{"formula": "one adsorbed Ag atom on an Ru(0001) substrate", "xc": "r²SCAN+rVV10", "remark": "the program warned about an electronic state", "d_min(adatom–Ru) at the saddle point of the lowest-energy hopping path [Å]": 2.66, "saddle-point height over the outermost atom of the clean surface, lowest-energy hopping path [Å]": 2.25, "Bader charge at the transition state of the lowest-barrier hop [e]": 0.05, "unsigned Hirshfeld spin moment of the adatom in the transition state for the easiest hop [μB]": 0.00}